According to LDA, a MgZrZn2(110) slab (space group P4/mmm, no. 123) (4.4 Å thick) has a work function of 3.11 eV. According to r2SCAN+D3(BJ)-ATM, a Sc2Se(100) slab (space group Pnma, no. 62) (3.6 Å thick) has a work function of 3.46 eV. According to HSE06, a LaGa6(101) slab (space group P4/nbm, no. 125) (7.1 Å thick) has a work function of 4.18 eV. At the LDA level, a (100) film of HfRhSi (about 13 Å thick) shows a work function of 3.00 eV. At the HSE06 level, a Pd2Se3(010) slab (space group Pbcn, no. 60) (13.0 Å thick) shows a work function of 5.65 eV. According to MS-B86bl, an AuCuIn(110) slab (space group I4mm, no. 107) (9.6 Å thick) (remark: doubtful) has a work function of 4.40 eV. According to r2SCAN, an Y8IrZn2(110) slab (space group C2/m, no. 12) (9.6 Å thick) has a work function of 3.08 eV. According to LDA, a Nb2Ni(100) slab (space group I4/mcm, no. 140) (9.2 Å thick) has a work function of 3.92 eV. According to vdW-DF2, the (010) surface of TaRh2 (space group Cmcm) (11.9 Å film) has a work function of 4.97 eV. At the r2SCAN+SOC level, a Sc3Sb2S(11-20) slab (space group P-3m1, no. 164) (5.9 Å thick) shows a work function of 3.96 eV. According to r2SCAN, a Ba2Zn(101) slab (space group I4/mcm, no. 140) (5.5 Å thick) has a work function of 2.25 eV. According to SOGGA, the (110) surface of NbW2Mo (space group Fm-3m) (6.7 Å film) has a work function of 4.70 eV. According to r2SCAN+rVV10, a freestanding sheet of Sn2S2SeTe (space group Pm, no. 6) (2-layer-thick film) (remark: doubtful) has a work function of 5.88 eV. According to HSE12s, a freestanding sheet of NbW4S10 (space group Cm, no. 8) (1-layer slab) has a work function of 6.04 eV. According to PBEsol, an Y3AgZn2(110) slab (space group P4/mmm, no. 123) (7.5 Å thick) has a work function of 3.53 eV. According to r2SCAN, a (001)-oriented film of NiCu (t ≈ 12 Å, outermost Cu atoms replaced with Mn) has a work function of 4.47 eV. According to HISS, an Au12Ge(001) slab (space group Im-3, no. 204) (7.7 Å thick) has a work function of 4.95 eV. According to vdW-DF, a TiNi2Si6(10-10) slab (space group P-3m1, no. 164) (12.8 Å thick) has a work function of 4.71 eV. At the HSE06 level, the (101) surface of PtIn2 (space group I4/mcm) (6.4 Å film) shows a work function of 4.34 eV. At the rev-vdW-DF2 level, a Zr2ZnSi(010) slab (space group Amm2, no. 38) (9.5 Å thick) shows a work function of 3.99 eV. At the AM05 level, an YScSi(001) slab (space group I4/mmm, no. 139) (7.6 Å thick) shows a work function of 1.72 eV. According to SCAN+rVV10, a CrWCN(11-20) slab (space group P3m1, no. 156) (8.4 Å thick) has a work function of 4.79 eV. At the AM05 level, the (101) surface of Nb2Pd (space group I4/mcm) (9.9 Å film) shows a work function of 3.81 eV. According to r2SCAN, an YAu4Sn(101) slab (space group P4/mmm, no. 123) (13.5 Å thick) has a work function of 4.54 eV.